{"compound": "As3CsF10", "space_group": "Pm, no. 6", "method": "DFT-r2SCAN", "volume per atom [Å³ per atom]": 19.6}
{"compound": "CeTl3", "space_group": "Pm-3m, no. 221", "method": "DFT-r2SCAN", "formation energy from the elements [eV atom⁻¹]": -0.36, "measured": "formation enthalpy -42.97 kcal/mol (AuCu3 type, 298 K, DTA)"}
{"compound": "MnN4Ti3", "space_group": "P4/mmm, no. 123", "method": "DFT-r2SCAN", "formation energy from the elements [eV atom⁻¹]": -1.60}
{"compound": "siderite (FeCO3)", "space_group": "R-3c", "method": "DFT-PBE", "formation energy from the elements [eV atom⁻¹]": -1.17, "measured": "formation enthalpy -755.9 kJ/mol (siderite, 298 K)"}
{"compound": "B26O40Pb", "space_group": "C2, no. 5", "method": "DFT-HSE06", "calculated direct gap Eg^dir [eV]": 5.48, "calculated band gap with SOC [eV]": 4.34, "crystallographic density Dx [g/cm3]": 2.24}
{"compound": "WNi2Ir", "space_group": "Pmn21", "method": "DFT-r2SCAN", "crystallographic density Dx [g/cm3]": 16.20, "atomisation energy per atom [eV atom⁻¹]": 6.31, "density of states at the Fermi level [per eV per atom]": 0.495}
{"compound": "B4NpW", "space_group": "Pbam, no. 55", "method": "DFT-r2SCAN", "remark": "the magnetic order is undecided", "net magnetic moment μ [μ_B/atom]": 0.00}
{"compound": "jacobsite (manganese ferrite)", "method": "DFT-r2SCAN", "maximum atomic magnetic moment μ_max [μ_B]": 3.86, "μ0M [T]": 0.77, "magnitude of the spin polarization at the Fermi level [%]": 100, "energy of the lowest non-ferromagnetic order relative to the ferromagnetic state [meV per magnetic atom]": -288, "measured": "ordered moment 4.6 μB (spinel, for Mn, 4.2 K, tetrahedral A-site average, about 81% Mn, rest Fe, neutron diffraction), saturation magnetisation 0.515 T (spinel, 290 K)"}